{"formula": "a-Si3N4 surface at coverages of 4.3 nm⁻² for NH2 and 4.3 nm⁻² for NH", "case": "surface N atom (bonded to 2 H and Si; accepting an H bond from N, donating an H bond to N; 1.0 Å below the surface's top heavy atom; one of 5 alike)", "xc": "HSE06 ΔSCF on r²SCAN+rVV10 geometries", "remark": "its lab check passed, but had no case like this; one small patch, and a learned potential made the glass; the surface is metastable, as it has a lower form", "core-level N 1s binding energy (from the vacuum level, calibrated to one measured line) [eV]": 402.51, "core-level N 1s binding-energy shift (relative to the substrate's own line) [eV]": 1.44}
{"formula": "α-cristobalite SiO2(101) surface with 4.9 single silanol groups per nm²", "case": "N atom (in C6H19HfInN3O2; bonded to 2 C, Hf and In) of the adsorbed product of the step In-O-H* + Hf(NMe2)4 → In-O-Hf(NMe2)3* + HNMe2 (earlier: InMe3 binds at O-H and loses Me as CH4, then H2O replaces the grafted group's Me with OH, releasing CH4 (twice)), areal coverage of 0.61 per square nanometer", "xc": "r²SCAN ΔSCF on r²SCAN+rVV10 geometries", "remark": "its lab check passed, but had no case like this; the product may have lower forms", "core-level N 1s binding energy (from the vacuum level of the adsorbate-free surface, calibrated to one measured line) [eV]": 404.43}